monoclinic zirconia (space group P2$_1$/c), Ag at the Zr position, charge -2, spin 1/2, about C1 symmetry, nucleus: Zr with 7 O at 1.99 to 2.28 Å, 3.71 Å from the atom with the most spin
functional: r2SCAN on HSE06 geometries
remark: not checked against measurements
quadrupole coupling eQVzz/h of ⁹¹Zr: -24.1 MHz

HZO (HfZrO$_4$) (space group Pc), Mg at the Hf position paired with Sr at the Hf position, polar orthorhombic phase, Hf and Zr in alternate (001) planes, charge -1, spin 1/2, about C1 symmetry, nucleus: Zr with 7 O at 2.04 to 2.50 Å, 3.46 Å from the atom with the most spin
functional: HSE06
remark: this charge is never the stable one
quadrupole coupling eQVzz/h of ⁹¹Zr: -67.1 MHz
field-gradient asymmetry η: 0.25
net spin on the atom (in its Voronoi cell): -0.002 electrons
net s spin on the atom (in its PAW sphere): -0.001 electrons
net d spin on the atom (in its PAW sphere): -0.002 electrons